Simulation summary

[GGA-PBE] Sn3Si in R3m: lattice constant a = 4.485 Å, lattice constant c = 22.08 Å, density = 4.977 g/cm³, mean distance to the nearest neighbour = 2.690 Å, shortest distance between two atoms other than H = 2.623 Å
[PET-OMAD-S (machine-learned potential)] Li5Mg (11-20) surface in P-6m2, 6.1 Å thick film: surface energy = 0.51 J/m²